Calculated properties

Si–NH–Si(O) dimer capped with NC– (left) and –F (right) at a strain of −1% | r2SCAN ΔSCF with a full core hole | N 1s core-level shift -1.01 eV | Si 2p chemical shift for the left atom 1.31 eV